Computed values

* Fd-3m Si with [Sb_Si] = 1.5×10²¹ cm⁻³ (3.12% of lattice sites), periodic array of neutral dopants, at the undoped r2SCAN lattice, no spin-orbit coupling: HSE06 on r2SCAN geometries (remark: this method missed its lab check) Fermi level position above the VBM 1.440 eV, conduction-electron optical mass m_opt 0.352 m₀, bare plasma frequency ω_p 2.46 eV
* the transition state in the aqueous cleavage of the Si-N bond of Si(CH3)2(NH2)-NHSiH3 (a cluster model of SiCN) by water, 3 further explicit waters, in pure water, direct path with no adduct; at this point: Si-O forms, Si-N breaks and H transfer: B3LYP-D4/C-PCM length of the Si–N bond to the leaving group 1.909 angstrom, absolute value of the imaginary frequency 90 cm⁻¹, internuclear distance of the nascent Si–O bond 2.592 angstrom, angle between the forming bond and the leaving-group bond 170 °
* bare Si(001)-2×1 surface with one Sn atom buried just below the reaction site, reaction SiH4(g) → SiH3* + H* (dissociative adsorption) at the two atoms of one dimer (bare Si and bare Si), 2.36 nm² cell: transition-state theory on r2SCAN+rVV10 (remark: this method missed its lab check on barriers) log k (base 10, s⁻¹) referenced to the adsorbed state, T = 800 °C 11.0, log k (base 10, s⁻¹) referenced to the adsorbed state, T = 1000 °C 11.2
* pristine Cu(111), Ge atom (in GeH3; bonded to 3 H, and to 3 Cu of the surface) of reacted GeH4 (split into GeH3 (on Cu) and H (on Cu)), coverage 1.14 per nm²: PBEsol ΔSCF on r2SCAN+rVV10 geometries (remark: its lab check passed, but had no case like this; a 3p hole stands in for the 3d one; other products may be lower) Ge 3d5/2 core-level binding energy relative to E_F (calibrated against one experimental peak) 29.34 eV
* amorphous InGaZnO_x (In/Ga/Zn molar ratio 5/1/3), Zn atom (bonded to 4 O and 1 H; to 4 O without the defect; 1.94 Å from the defect) at interstitial H (charge -1; as H on metal; nearest metals Zn at 1.7 Å, Zn at 1.8 Å, Zn at 1.9 Å, In at 3.3 Å and In at 3.3 Å): r2SCAN meta-GGA (remark: such values missed their lab check; a learned potential made the glass; usually not the lowest form at this charge) ⁶⁷Zn quadrupole coupling constant (C_Q) 12.5 MHz, quadrupolar asymmetry parameter η_Q 0.46
* alpha-Ga₂O₃, Mo at an interstitial site: HSE06 hybrid DFT (remark: this charge state isn't settled) distance between Mo and its nearest neighbor O in the +2 charge state 2.09 angstrom
* gas-phase dissociative electron attachment e⁻ + SnMeI3 → SnI3⁻ + CH3: B2GP-PLYP-D3(BJ)//ωB97X-D3(BJ) (remark: not checked against measurements) reaction threshold energy from thermochemistry at 0 K -1.33 eV
* cubic AlRu in Pm3̄m, free-standing (110) slab, 0.63 nm thick,, 3 atomic layers, with 7.9 N atoms/nm² adsorbed in an ordered layer on the top face: RPBE on rescaled r2SCAN geometries DOS at E_F per conductor atom 0.718 states/(eV atom)
* reaction of [TaF₄(OH)₂]⁻ with HF in water to give [TaF₅(OH)]⁻ and H₂O: ωB97M-V/SMD//B3LYP-D4 with 12 explicit outer waters (remark: not checked against measurements, and ωB97M-V/SMD's mean absolute error on binding constants is 1.8 log units) log K at 25 °C 3.5, Δ_rG⦵(25 °C) -19.9 kJ/mol
* aqueous conversion of [Cu(OH)(H2O)5]⁺ (octahedral, doublet) to [Cu(OH)(H2O)4]⁺ (square pyramidal, doublet), balanced by liquid water: r2SCAN-D4/SMD//B3LYP-D4 with no outer waters (remark: not checked against measurements) ΔG° at 25 °C 2.1 kJ/mol
* a free-standing (100) film of 8 cation layers cut from tetragonal (P42/nmc) Hf0.5Zr0.5O2, indexed on a 3.6 × 3.6 × 5.2 Å cell, Hf and Zr in alternate planes, at +1.5% biaxial strain, bare: r2SCAN+rVV10 (remark: not checked against measurements) E_bulk(parent crystal, same strain) − E_bulk(monoclinic P21/c, unstrained) 107.5 meV per cation
* cubic CoSi₂ in Fm3̄m, cleavage along the (311) plane, fluorite-type structure: r2SCAN meta-GGA (remark: this method missed its lab check; may be of another magnetic state; r2SCAN probably overstates the clean faces' magnetism; leaves out plastic flow and lattice trapping) Griffith fracture toughness K_Ic (min. over crack front orientations) 0.99 MPa m^0.5, Griffith fracture toughness K_Ic (max. over crack front orientations) 1.02 MPa m^0.5
* the gas-phase dissociative electron attachment e⁻ + FeBr(CO)3 → FeBr(CO)2⁻ + CO: B2GP-PLYP-D3(BJ)//ωB97X-D3(BJ) (remark: not checked against measurements; the double hybrid and the other functionals disagree; a ground state's spin is unsure) reaction threshold energy from thermochemistry at 0 K -0.48 eV
* SiO₂ (amorphous, 4.1 surface F per nm²), reaction RuO4 → RuO4* (with its Ru=O added across a bond of the surface's Si, which opens), 1.45 nm² cell: optB88-vdW//r2SCAN+rVV10 (remark: r2SCAN+rVV10 missed its lab check on barriers; a higher saddle may lie on the way; an unconfirmed saddle; one patch of a glass that a learned potential made; the slab has a lower form) barrier height measured from the adsorbed state 1.08 eV, transition-state energy relative to the separated reactants 0.48 eV
* clean GaN(101̄0) surface with an adsorbed Al_3 cluster, lowest form found, unreacted with the surface: DFT (PBEsol) (remark: the same calculation in r2SCAN+rVV10 missed its lab check) binding energy per atom relative to isolated adatoms (positive = bound) 0.52 eV, ΔE for detaching one adatom to infinite separation on the surface 0.75 eV, formation energy per atom with respect to bulk metal 0.33 eV, cohesive energy per atom of the adsorbed cluster, including its bonding to the surface, vs. free atoms (positive = bound) 3.48 eV
* rock-salt-structured MgO with Mg-site Be substitution (1 in 16 f.u.), (111) film at -2% biaxial strain, space group Cm, pseudocubic axes a ≤ b ≤ c, single domain at 0 K and fixed strain: r2SCAN+rVV10 with PBEsol's Born charges and ε∞ (remark: not checked against measurements; r2SCAN+rVV10 misses the rise in permittivity seen in real (Be,Mg)O films) effective out-of-plane k value over ±1 MV/cm 9.89, electric-field-induced polarisation at 1 MV/cm along the stiffer of the two film-normal directions 0.79 μC cm⁻², dielectric energy storage density under 1 MV/cm perpendicular to the film for the stiffer field sign 0.39 J/cm³